Co-Ni-Al compound CoNi3Al4 (space group #229) by DFT (r2SCAN) → maximum local magnetic moment 1.21 μ_B, saturation magnetization 0.19 T, absolute spin polarisation at the Fermi level 16 %, energetic preference for ferromagnetism over the lowest-lying alternative ordering 10 meV per magnetic atom
nickel metavanadate (space group #10) by r²SCAN+U (remark: the magnetic order is undecided) → maximum local magnetic moment 1.68 μ_B, saturation magnetization 0.22 T, energetic preference for ferromagnetism over the lowest-lying alternative ordering 0.0 meV per magnetic atom
TaWCoPb (space group I4/mmm) by DFT (r2SCAN) (remark: the magnetic order is undecided) → maximum local magnetic moment 1.31 μ_B, saturation magnetization 0.00 T, absolute spin polarisation at the Fermi level 0.00 %, energetic preference for ferromagnetism over the lowest-lying alternative ordering -4 meV per magnetic atom
Ba5NaRbSc4Sn4 (space group #107) by r²SCAN+rVV10 (remark: the magnetic order is undecided) → maximum local magnetic moment 0.45 μ_B, saturation magnetization 0.00 T, absolute spin polarisation at the Fermi level 0.00 %, energetic preference for ferromagnetism over the lowest-lying alternative ordering -1 meV per magnetic atom